Computed values

formula, space group, theory, result
PdBaO3, P6_322, DFT-PBEsol, hole effective mass (harmonic mean over directions) 2.041 mₑ; VRH shear modulus G 34.50 GPa; E_Hill 91.97 GPa; single-crystal elastic constant C11 115.6 GPa; single-crystal elastic constant C12 71.08 GPa
Cd3MgSeTe3, Pmm2, DFT (r2SCAN), hole effective mass (harmonic mean over directions) 0.296 mₑ
BiNbLu2O8, C2, DFT-PBEsol, hole effective mass (harmonic mean over directions) 2.032 mₑ; VRH shear modulus G 48.32 GPa; E_Hill 130.6 GPa; VRH Poisson's ratio 0.351; longitudinal acoustic velocity (polycrystalline average) 4.867 km s⁻¹
CsRbSr2P2, P4mm, LAK, hole effective mass (harmonic mean over directions) 0.863 mₑ